amorphous SiO2 with 4.1 OH per nm², reaction O-[C5H13O2Si]* + MoF6 → O-MoF5* + [C5H13O2Si]F at a full inhibitor layer of trimethoxy(propyl)silane (bound by Si(nPr)(OMe)3 + H* → SiC5H13O2* + CH4O; 2.8 per nm²), less one molecule per cell,, 1.45 nm² cell; optB88-vdW//r2SCAN+rVV10 (remark: not checked against measurements; from a constrained structure, not a true saddle; one patch of a glass that a learned potential made; the slab has a lower form); ΔE‡ relative to the separated reactants: 1.19 eV; ΔE‡ (from the adsorbed state): 1.89 eV
Bi-doped Ge (Fd-3m, 8.1×10²⁰ cm⁻³, 1.85 at.% substitutional Bi), periodic dopants in the neutral charge state, undoped r2SCAN lattice vectors, spin-orbit effects omitted, bottom of the conduction band taken at L; r²SCAN (remark: not checked against measurements); EF − EC (rigid-band approximation, undoped host at the same electron concentration): 0.436 eV; g(EF) of the undoped host in the rigid-band model at equal electron concentration: 5e+21 per eV per cm³